Calculations on a nearest-neighbor O(C)–N(C) pair in diamond (carbon) (charge 0, spin 1/2, about Cs symmetry, nucleus: C with 4 C at 1.47 to 1.55 Å, 1.47 Å from the atom with the most spin, mean of 2 alike) with DD-PBE0 on HSE06 geometries yield a ¹³C Fermi contact term a of -27.4 MHz, a ¹³C anisotropic hyperfine parameter b (A∥ = a + 2b) of 1.16 MHz and an atomic spin population (Voronoi partitioning) of -0.002 electrons.
Calculations on a complex of vanadium on the Si site and B on the Si site in 4H-silicon carbide (4H polytype, charge -1, spin 1/2, on the hexagonal site of Si and the quasi-cubic site of Si, about C1 symmetry, nucleus: C with 3 Si at 1.87 to 1.88 Å and 1 V at 2.02 Å, 2.02 Å from the atom with the most spin) with HSE06 hybrid DFT yield a ¹³C Fermi contact term a of -19.9 MHz, a ¹³C anisotropic hyperfine parameter b (A∥ = a + 2b) of 0.82 MHz, an atomic spin population (Voronoi partitioning) of -0.011 electrons, a l = 0 projected spin population in the atom's PAW sphere of -0.003 electrons and a Np↑ − Np↓ in the atom's PAW sphere of -0.016 electrons.